DFT results

formula; system; method; remark; result
SiH₃CH₃(a) → CH₃(a) + SiH₃(a) on Si-terminated NbSi₂(101̄2) with 7.8 adsorbed CH₃O per nm²; lateral cell area: 1.53 nm²; rev-vdW-DF2; "this method missed its lab check on clean surfaces' barriers; the surface itself rearranges; the layer rearranges into a higher form than its reference, and a lower one may exist; only an estimate, as no saddle converged"; "reverse reaction barrier with respect to separately adsorbed products 1.46 eV; ETS − E(gas-phase reactant) 2.04 eV"
Si₃H₈* → SiH₃SiH₂SiH₂* + H* on Si-terminated C54-TiSi₂(111) with preadsorbed CH₃CH(CH₃)O at 4.4 nm⁻²; lateral cell area: 1.36 nm²; rev-vdW-DF2; "this method missed its lab check on clean surfaces' barriers; the surface itself rearranges; the layer rearranges into a higher form than its reference, and a lower one may exist; the layer has a lower arrangement that the search missed; the saddle has no imaginary mode on a rigid slab; counts from the reactant's rearranged layer; the top may be too high, as its layer is in a higher form than the reactant's; the search may have missed a lower arrangement of the layer; the barrier may be too low, as DFT didn't follow the whole path"; reverse reaction barrier with respect to separately adsorbed products 1.68 eV
CH₃CH₂I* → CH₃CHI* + H* on Ir(111) precovered with 2.9 CH₂CHCH₂/nm²; lateral cell area: 1.03 nm²; RPBE//rev-vdW-DF2; the layer rearranges into a higher form than its reference, and a lower one may exist; "reverse reaction barrier with respect to separately adsorbed products 0.99 eV; change in transition-state energy from the clean surface, with both energies relative to the gas 1.32 eV"
bond-breaking step SiH₄* → SiH₃* + H* on oxygen-precovered ruthenium (101̄5), 8.9 O nm⁻²; lateral cell area: 1.35 nm²; RPBE//rev-vdW-DF2; "the layer rearranges into a higher form than its reference, and a lower one may exist; the search may have missed a lower arrangement of the layer; the saddle is mainly another motion than the bond's breaking"; "reverse reaction barrier with respect to separately adsorbed products 0.64 eV; ETS − E(gas-phase reactant) -0.30 eV"